{"compound": "ordered Ca3Si0.5Ge0.5O", "space_group": "P4/mmm, #123", "method": "SevenNet-l3i5 (machine-learned potential)", "C44 [GPa]": 37.89, "polycrystalline Poisson's ratio ν (Hill average)": 0.271, "isotropic aggregate VP [km s⁻¹]": 6.415, "transverse acoustic velocity vT in polycrystalline form [km s⁻¹]": 3.598, "Debye temperature derived from elastic moduli [K]": 431.0}
{"compound": "Pd5Ag2Te", "space_group": "I4mm, #107", "system": "uniaxial [001] strain of -2.4%", "method": "rSCAN", "calculated band gap [eV]": 0.00}